Calculated properties

compound, space group, functional, volume [Å³ per atom]
hexagonal AgHf6Sb2, No. 189, DFT (PBEsol), 20.9
orthorhombic InTi5, No. 65, PET-MAD-S 1.6 (machine-learned potential), 17.9
orthorhombic Ag2Cu7, No. 71, EAM (force field), 13.1
tetragonal Cu2NbZn3, No. 123, r2SCAN meta-GGA, 13.6